Computed values

Compound; Symmetry; Case; Theory; Remark; Result
In4AsP3; P-43m; boron interstitial, atomically ordered alloy; r2SCAN+rVV10 with HSE06 band edges; a lower state may be missing; "E(0/+1) - E_VBM 1.08 eV; E_CBM - E(0/+1) 0.06 eV"
α-calcium fluoride; -; sodium replacing calcium, most stable geometry for each charge state; DFT (r2SCAN); not checked against measurements; "E(-1/0) - E_VBM 0.25 eV; shift per unit pressure of the (0/-1) defect level measured from the valence band edge, E_T − E_V 6 meV/GPa; pressure coefficient of E_C − ε(0/-1) 61 meV/GPa"
N on O's site in amorphous In2O3; -; at an O site originally bonded to In at 2.02 Å, In at 2.10 Å, In at 2.16 Å; hybrid DFT (HSE06); "a learned potential made the glass; not checked against measurements, and a related check on crystals missed; one site in one model"; E(-1/+1) - E_VBM 1.95 eV
monoclinic hafnium oxide; -; lithium interstitial, net spin moment: 1 μB for charge 0, 0 μB for charge -1; DFT (r2SCAN); "one charge is never the lowest (negative U); one charge would lose its carrier to a band; this method missed its lab check"; "E(-1/0) - E_VBM 4.59 eV; E_CBM - E(-1/0) -0.01 eV"
beta-gallium oxide; -; oxygen-site vacancy, 4-fold Ga-coordinated O site, mean distance 2.01 Å, total magnetic moment 0 μB for q = +2 and 1 μB for q = +1, metastable configuration for q = +1; DD-r2SCAN; one charge is never the lowest (negative U); "E(+1/+2) - E_VBM 4.65 eV; E_CBM - E(+1/+2) 0.89 eV"
w-indium nitride; -; hydrogen interstitial; r2SCAN with HSE06 band edges + a hydrogenic model with r2SCAN's band mass; "an unsure finite-size correction; this method missed its lab check"; "E(0/+1) - E_VBM 0.67 eV; E_CBM - E(0/+1) 0.01 eV"
La_Mo point defect in suspended monolayer 2H-MoS2; -; -; rev-vdW-DF2; such values missed their lab check; "E(-2/-1) - E_VBM 1.79 eV; E_CBM - E(-2/-1) -0.06 eV; vacuum-referenced (-1/-2) charge transition level -4.37 eV"
α-quartz germanium dioxide; -; boron interstitial; hybrid DFT (HSE06); "a lower state may be missing; not converged with the cell's size; the host's gap may be too narrow; this method missed its lab check"; "E(+1/+3) - E_VBM 2.20 eV; E_CBM - E(+1/+3) 3.64 eV; E(-1/+1) - E_VBM 5.12 eV; E_CBM - E(-1/+1) 0.72 eV"
disilicon dinitride oxide (Si2ON2); Cmc21; rhenium replacing silicon; DD-RSH-CAM; "spin-orbit coupling matters here, and is left out; less sure for a partly filled d or f shell; the carriers may be the host's own; a charge may not be stable; the host's gap may be too wide"; "E(-4/-3) - E_VBM 7.39 eV; E_CBM - E(-4/-3) 0.72 eV"
GaAl7N8; Cm; interstitial O, an ordered alloy; G₀W₀@r2SCAN + r2SCAN relaxation energies; "a lower state may be missing; the host's gap may be too narrow; not converged with the cell's size; not checked against measurements"; E(0/+1) - E_VBM 0.82 eV
baddeleyite (zirconia); -; rhodium replacing zirconium; hybrid DFT (HSE06); "less sure for a partly filled d or f shell; the host's gap may be too narrow"; "E(0/+1) - E_VBM 1.06 eV; E_CBM - E(0/+1) 4.20 eV; E(-1/0) - E_VBM 1.81 eV; E_CBM - E(-1/0) 3.46 eV"
wurtzite aluminum nitride; P63mc; beryllium–vacancy defect pair (Be_Al–V_Al), net spin moment: 1 μB for charge -1, 0 μB for charge -2; DD-r2SCAN; "the spin is unsure; may be a broken-symmetry spin state; the pair isn't bound at some charges"; "E(-2/-1) - E_VBM 2.81 eV; E_CBM - E(-2/-1) 3.84 eV"
wurtzite gallium nitride; -; strontium replacing gallium, most stable geometry for each charge state; hybrid DFT (HSE06); not checked against measurements; "E(0/+1) - E_VBM 0.27 eV; shift per unit pressure of the (+1/0) defect level measured from the valence band edge, E_T − E_V -6 meV/GPa; pressure coefficient of E_C − ε(+1/0) 44 meV/GPa"
B1 magnesium oxide; -; vanadium replacing magnesium; r2SCAN with HSE06 band edges; "less sure for a partly filled d or f shell; the host's gap may be too narrow; this method missed its lab check"; "E(+1/+2) - E_VBM 2.10 eV; E_CBM - E(+1/+2) 4.44 eV; E(0/+1) - E_VBM 3.76 eV; E_CBM - E(0/+1) 2.78 eV"
N adsorbed on free-standing single-layer 2H-WS2; -; -; r2SCAN+rVV10 + SOC; "the same atoms are lower as another defect; such values missed their lab check"; "E(0/+1) - E_VBM -0.07 eV; E_CBM - E(0/+1) 1.78 eV; vacuum-referenced (+1/0) charge transition level -5.79 eV; E(-1/0) - E_VBM 1.11 eV; E_CBM - E(-1/0) 0.60 eV; vacuum-referenced (0/-1) charge transition level -4.61 eV"
1T-SnS2 (monolayer, free-standing), defect: C adatom; -; -; r2SCAN+rVV10 + SOC; "depends on the cell's size; the same atoms are lower as another defect; such values missed their lab check"; "E(-2/-1) - E_VBM 2.72 eV; E_CBM - E(-2/-1) -0.76 eV; vacuum-referenced (-1/-2) charge transition level -4.39 eV"
2H-tungsten diselenide; -; aluminum interstitial; r2SCAN+rVV10 with HSE06 band edges; a lower state may be missing; "E(+1/+2) - E_VBM 0.37 eV; E_CBM - E(+1/+2) 1.14 eV"
HfSiO4; I41/amd; Cu on Hf's site, in its lowest form at each charge; DFT (r2SCAN); not checked against measurements; "E(-2/-1) - E_VBM 1.39 eV; shift per unit pressure of the (-1/-2) defect level measured from the valence band edge, E_T − E_V 15 meV/GPa; pressure coefficient of E_C − ε(-1/-2) 9 meV/GPa"
rutile MgF2; P42/mnm; Ga on Mg's site; hybrid DFT (HSE06); "the host's gap may be too narrow; this method missed its lab check"; "E(-1/+1) - E_VBM 7.06 eV; E_CBM - E(-1/+1) 2.41 eV"
Sn on In's site beside a vacancy of Se in free-standing monolayer InSe; -; -; rev-vdW-DF2; such values missed their lab check; "E(+1/+2) - E_VBM -0.88 eV; E_CBM - E(+1/+2) 2.35 eV; vacuum-referenced (+2/+1) charge transition level -7.04 eV; E(0/+1) - E_VBM 0.74 eV; E_CBM - E(0/+1) 0.73 eV; vacuum-referenced (+1/0) charge transition level -5.42 eV"
V_Si point defect in a suspended MoSi2N4 monolayer; -; -; r2SCAN+rVV10; such values missed their lab check; "E(-1/0) - E_VBM 0.17 eV; E_CBM - E(-1/0) 1.74 eV; vacuum-referenced (0/-1) charge transition level -5.31 eV"
cubic diamond (carbon); -; boron–silicon defect pair (B_C–Si_C), most stable geometry for each charge state; DD-r2SCAN; -; "E(0/+1) - E_VBM 0.36 eV; shift per unit pressure of the (+1/0) defect level measured from the valence band edge, E_T − E_V 2 meV/GPa; pressure coefficient of E_C − ε(+1/0) 4 meV/GPa"
zinc-blende indium antimonide; F-43m; arsenic interstitial; r2SCAN+rVV10 with HSE06 band edges + a hydrogenic model with r2SCAN's band mass; "an unsure finite-size correction; a lower state may be missing; spin-orbit coupling matters here, and is left out; this method missed its lab check"; "E(0/+1) - E_VBM 0.36 eV; E_CBM - E(0/+1) 0.00 eV"
cubic gallium arsenide; -; barium replacing gallium; r2SCAN with HSE06 band edges; "not converged with the cell's size; spin-orbit coupling matters here, and is left out; this method missed its lab check"; "E(0/+1) - E_VBM 0.24 eV; E_CBM - E(0/+1) 1.12 eV"